First-principles data

compound	symmetry	case	theory	remark	result
Ga3Al2P3S3	Pmm2	Al vacancy	HSE06	further charges may be stable	(3+/+) level relative to the valence band maximum 0.10 eV; (3+/+) level's depth below the conduction band minimum 2.57 eV; (+/-) level relative to the valence band maximum 0.77 eV; (+/-) level's depth below the conduction band minimum 1.90 eV; (-/2-) level relative to the valence band maximum 1.83 eV; (-/2-) level's depth below the conduction band minimum 0.84 eV
RbCu2VS4	Ama2, orthorhombic	substitutional F impurity at the S site (F_S), Wyckoff 4b, (x, y, z) = (0.25, 0.3, 0.51)	r2SCAN with HSE06 band edges	further charges may be stable	(0/-) level relative to the valence band maximum 1.77 eV; (0/-) level's depth below the conduction band minimum 0.38 eV
monoclinic germanium phosphide	-	P vacancy (V_P), Wyckoff site 4i, x = 0.34, y = 0, z = 0.95	HSE06	further charges may be stable	(-/2-) level relative to the valence band maximum 0.98 eV; (-/2-) level's depth below the conduction band minimum 0.13 eV
Cd2AsCl2	P21/c, monoclinic	Cl vacancy (V_Cl), atomic position 4e: 0.42, 0.2, 0.92	r2SCAN+rVV10 with HSE06 band edges	-	(-/3-) level relative to the valence band maximum 1.71 eV; (-/3-) level's depth below the conduction band minimum 0.20 eV
iron diselenide	Pa-3, cubic	substitutional Br impurity at the Se site (Br_Se)	HSE06	further charges may be stable	(+/0) level relative to the valence band maximum 1.36 eV; (+/0) level's depth below the conduction band minimum 0.22 eV
monoclinic hafnium oxide	P21/c, monoclinic	substitutional N impurity at the O site (N_O), atomic position 4e: 0.43, 0.17, 0.66	r2SCAN with HSE06 band edges	-	(3+/2+) level relative to the valence band maximum 1.10 eV
AgMgGaSe3	Cm, monoclinic	substitutional vanadium impurity at the Mg site	DD-RSH-CAM	-	(+/0) level relative to the valence band maximum 0.56 eV; (+/0) level's depth below the conduction band minimum 1.30 eV
antimonselite (antimony selenide)	-	substitutional Te impurity at the Sb site (Te_Sb), direct coordinates 0.25 0.25 0.44, Wyckoff symbol 4c	HSE06	further charges may be stable; The perfect crystal gains by a distortion that a defect or a carrier set off in another calculation, so it is probably unstable at 0 K, and these numbers are for the undistorted form	(+/-) level relative to the valence band maximum 0.62 eV; (+/-) level's depth below the conduction band minimum 0.27 eV
CuNb₃O₈	P2₁/c	Dy at the Cu position	HSE06	further charges may be stable; 4f levels left out	(2+/+) level relative to the valence band maximum 1.31 eV; (2+/+) level's depth below the conduction band minimum 0.47 eV
ordered Hf0.5Ti0.5O2	P-1, triclinic	antisite Ti on the Hf sublattice (Ti_Hf)	HSE06	-	(3+/2+) level relative to the valence band maximum 0.59 eV; (3+/2+) level's depth below the conduction band minimum 4.37 eV; (2+/0) level relative to the valence band maximum 1.13 eV; (2+/0) level's depth below the conduction band minimum 3.82 eV; (0/-) level relative to the valence band maximum 3.68 eV; (0/-) level's depth below the conduction band minimum 1.28 eV
Mg3BN3	P63/mmc	N on B's site	r2SCAN with HSE06 band edges	-	(2+/+) level relative to the valence band maximum 0.53 eV; (0/-) level's depth below the conduction band minimum 0.13 eV
rock salt lead telluride	Fm-3m, cubic	antisite Pb on the Te sublattice (Pb_Te)	HSE06	-	(-/2-) level relative to the valence band maximum 0.50 eV; (-/2-) level's depth below the conduction band minimum 0.65 eV